We ran revPBE on orthorhombic PtPdSi2 (Pmn21) and found that its DOS near E_F (about ±0.2 eV) is 0.251 states/eV per atom.